formula	space group	system	experiment	theory	remark	result
C5Si3Ta2	Cm	N_C (site 2 of 5), 1 in every 15 substituted	-	DFT (PBE)	-	lattice parameter a 5.508 Å; length of lattice vector b 3.180 Å; unit-cell edge length c 13.77 Å; mean distance between the dopant and its 4 nearest neighbours 1.995 Å; change in average atomic volume -0.738 %
A-type lutetium sesquioxide	-	Pb_Lu, doped at 1 in 12, biaxially strained by -1.5% in the (0001) plane	undoped Lu2O3 (Ia-3): band gap = 5.5 eV	DFT (PBEsol)	doubtful: the moment doesn't fit the electron count, so bands are partly filled on this k-mesh	computed largest energy gap near the Fermi level 2.919 eV; computed gap between the highest occupied and lowest unoccupied levels 0.000 eV
ordered InSe0.75S0.25	Cm	two-dimensional structure, 2 ML	-	r2SCAN+D3(BJ)	-	CBM effective mass 0.19 mₑ
alpha-CdSO4	Pmn21	(100) surface, 16.4 Å film	-	PBE+D3(BJ)	-	conduction band minimum below the vacuum level 4.62 eV